Q: What does PBEsol on HSE06 geometries give for C replacing Al neighboring Ca replacing Al in alpha-Al2O3 (R-3c, No. 167) (charge +1, spin 1/2, about C1 symmetry, nucleus: Al with 6 O at 1.83 to 1.97 Å, 1.83 Å from the atom with the most spin) (remark: a lower, rearranged state exists)?
A: The quadrupole coupling eQVzz/h of ²⁷Al is -6.60 MHz and the net spin on the atom (in its Voronoi cell) is -0.004 electrons.

Task: estimate the DD-PBE0 on HSE06 geometries result for Pd replacing Al in wurtzite AlN (P6_3mc, No. 186) (charge -2, spin 1/2, about Cs symmetry, nucleus: Al with 4 N at 1.89 Å, 5.04 Å from the atom with the most spin).
Answer: quadrupole coupling eQVzz/h of ²⁷Al 0.13 MHz and net spin on the atom (in its Voronoi cell) 0.004 electrons